Simulation summary

crystal	symmetry	case	method	remark	result
cubic double perovskite Ba₂YNbO₆(100)	-	terminated by O over 2 Ba, from the bulk band edges	DFT (r2SCAN)	-	ionisation energy 4.30 eV
Ba₂Ir₃O₁₀	C2/m	-	DFT (r2SCAN)	-	shortest Ir–O distance 1.81 angstrom; shortest Ba–O distance 2.65 angstrom
La₄Zr₃O₁₂(010)	P-1	terminated by O over ZrO, from the bulk band edges	DFT (r2SCAN)	-	EA 1.96 eV
LaCuHf₂N₄	Cmcm	-	r²SCAN with HSE06 band edges	-	p-type pinning level above the valence band edge -0.25 eV; depth of the n-type pinning level below EC 0.27 eV
Co2Pt	C2/m	(001) surface, ending in Co over Pt	DFT (r2SCAN)	-	electron work function 4.58 eV
ScVTe₂O₈	P2₁/c	antimony incorporated on the tellurium sublattice, atomic position 4e: 0.21, 0.66, 0.07	hybrid DFT (HSE06)	-	ε(-1/+1) − Ev 1.51 eV; Ec − ε(-1/+1) 2.49 eV
Al₂O₃	R-3c	vacancy-mediated zinc diffusion on the aluminum sublattice, corundum, net charge -4	hybrid DFT (HSE06)	The guest and the vacancy have formal charges of one sign, so they may repel, and be kept together only by the definition	migration energy barrier along the [1 2 -1] direction 2.38 eV; energy of the highest-lying transition state in which the impurity atom moves 1.96 eV
stibnite Sb2S3	Pnma	interstitial S, in the growth that favours it most	r²SCAN+rVV10 with HSE06 band edges	further charges may be stable	defect formation energy at mid-gap 0.99 eV